Within DFT (r2SCAN), InZr4N3 [P63/mmc] is found to have a volume per atom of 14.7 Å³ per atom.